Calculated properties

Formula; Symmetry; Case; observed; Theory; Result
orthorhombic La3TaO7; #20; -; -; MACE-MPA-0 (machine-learned potential); enthalpy of formation -3.56 eV atom⁻¹
rhombohedral YSc2InN4; #166; -3.6% uniaxial deformation along [0001]; -; GGA-PBEsol; calculated band-gap energy 0.66 eV
tetragonal LiLaRu2O6; #123; -; -; SevenNet-l3i5 (machine-learned potential); enthalpy of formation -1.60 eV atom⁻¹
orthorhombic InBr; #63; -; -; LDA; lowest optical-branch frequency at the BZ center (negative for an imaginary mode) 23.96 cm^-1
trigonal ZrTe2; #164; -2% (0001) biaxial strain; -; PBE+D3(BJ); "density of states within about 0.2 eV of the Fermi energy 0.364 states/eV per atom; average Fermi velocity 5.867 10⁵ m/s; strain energy per atom 6.748 meV atom⁻¹; ⟨σ∥⟩ (tension positive) -1.846 GPa"
Al4PAs3; P-4m2; -; -; r²SCAN; me* 0.31 m0
hexagonal WBiI; #187; under 2 GPa pressure; -; rev-vdW-DF2; calculated band-gap energy 0.00 eV
cubic Heusler Ni2MnGa; -; -; saturation moment per atom 1.05 μB; GGA-PBEsol; magnetization M 0.99 Bohr magnetons per atom